Computed values

In1 Sb1 Se3, 2D sheet; r²SCAN; lattice constant a: 4.019 Å; height between the outermost atoms: 6.548 Å
Mg4Pd5Cu (space group P4/mmm), (110) surface, 8.9 Å film; r²SCAN (remark: doubtful); density of states within about 0.2 eV of the Fermi level: 0.388 states/eV per atom
monoclinic Br1 I2 Nb1 O1 (space group C2, no. 5), point defect v(Br)⁰, calculated in a cell of 30 atoms; rVV10; net spin moment of the cell: 1 μB
rock-salt SrS; HISS; theoretical band gap: 3.90 eV; vs measured: band gap = 4.1 eV (298 K)